Formula & System & Method & Remark & Result \\
\hline
As-for-Si substitution at a Si dangling bond with three N back-bonds near the interface of Si3N4 on polar GaN surfaces & 5.1 Å deep in a-Si3N4 on N-face GaN (000-1), interface 2 & r2SCAN meta-GGA & one site in one model; one charge is only metastable; the same calculation in HSE06 missed its lab check & thermodynamic charge transition level ε(-1/-2) referenced to the GaN valence band maximum 2.74 eV \\
O vacancy with 2 N in place of 2 O beside it near the interface of SiO2 on the polar faces of GaN & 0.7 Å deep in a-SiO2 on Ga-face GaN (0001), interface 1 & HISS & one site in one model; involves a charge at which two N have bonded as N2 or its anion; the defect moves or rebonds away from this site; includes a wider rearrangement of the stack; its depth differs with its charge; the same calculation in HSE06 missed its lab check & thermodynamic charge transition level ε(+3/+1) referenced to the GaN valence band maximum 1.36 eV \\